Formula  Symmetry  System  Method  Remark  Result
TaRuRhGe(100) slab  I-4m2  thickness t = 4.0 Å  r²SCAN+D3(BJ)  -  computed band gap 0.00 eV
Cr3Mn3O8  C2/m  W dopant on a Cr site (WCr) (site 1 of 2), site fraction 1/6  r²SCAN+rVV10  not the ground state; doubtful: the moment doesn't fit the electron count, so bands are partly filled on this k-mesh  net spin moment of the cell 40.88 μB; largest spin moment on one atom 4.124 μB
BaBe2N2  I4/mcm  (101) surface, 9.3 Å film  PBEsol+D3  doubtful: it includes the strain energy of another functional's geometry  surface energy 1.28 J/m2
Sr2ZrSnO6  P21/c  -  SevenNet-l3i5+D3(BJ) (machine-learned potential)  without LO-TO splitting  highest zone-center phonon frequency 758 cm-1